Simulation summary

## BaVRuO6 [P312]
GGA-PBEsol results
remark: not the ground state
lowest q = 0 optical phonon frequency ν_opt (minus sign if imaginary): -115.7 cm⁻¹

## CCr2La2Si2 [I4/mmm, #139]
SevenNet-0 (machine-learned potential) results
lowest q = 0 optical phonon frequency ν_opt (minus sign if imaginary): -211.2 cm⁻¹